Crystal & System & Theory & Remark & Isotropic component of the ¹⁷⁷Hf hyperfine tensor [MHz] & ¹⁷⁷Hf dipolar HFC A_dip (A∥ = A_iso + 2A_dip) [MHz] \\
\hline
monoclinic HfO2 & W_Hf–Sr_Hf center, charge -2, spin 1, about C1 symmetry, nucleus: Hf with 7 O at 2.04 to 2.24 Å, 3.39 Å from the atom with the most spin & DD-PBE0 on HSE06 geometries & hardly checked against measurements for such a metal; the isotropic part lacks core polarization & 8.62 & 0.26 \\